Co$_6$Mn$_5$Sb [Immm] by r2SCAN → manganese 3d density of states at the Fermi energy per eV per manganese atom 0.59, cobalt 3d density of states at the Fermi energy per eV per cobalt atom 0.57, antimony 5s density of states at the Fermi energy per eV per antimony atom 0.035, antimony 5p density of states at the Fermi energy per eV per antimony atom 0.11
NbSb$_2$Ti$_5$ [P$\bar{4}$m2] by r2SCAN (remark: metallic, and in good metals electrons carry most of the heat) → Pugh's ductility index (B/G) 2.02, longitudinal wave speed c$_L$ 5.65 km s⁻¹, transverse sound velocity 3.09 km s⁻¹, mean sound speed 3.44 km s⁻¹, Debye temperature θ$_D$ 391 K, κ$_{ph}$,min 0.96 W/m·K
BaBi$_2$HgK$_2$ [Pmc2$_1$] by r2SCAN+rVV10 → distance between the nearest mercury and bismuth atoms 3.05 angstrom, distance between the nearest potassium and bismuth atoms 3.41 angstrom, distance between the nearest barium and bismuth atoms 3.55 angstrom
C$_{18}$H$_{12}$ClN$_5$ [P$\bar{1}$] by r2SCAN with spin–orbit coupling → spin splitting of the valence band 0.00 meV, valence-band spin-splitting coefficient α 0.00 eV Å, SOC-induced conduction-band spin splitting 0.00 meV, coefficient α of the linear-in-k spin splitting in the conduction band 0.00 eV Å